Rb2ZnH4 (Pnma), interstitial Li; r²SCAN with HSE06 band edges; (0/+1) donor level above the valence band: 4.17 eV; (0/+1) donor level below the conduction band: 1.02 eV